Calculated properties

formula  symmetry  system  theory  surface energy of the most stable (111) termination [J/m2]  work function Φ of the (111) surface (lowest-energy termination) [eV]
Sr₄Nb₅O₁₅  C2/m  face: (1 1 1)  DFT (r2SCAN)  0.77  2.13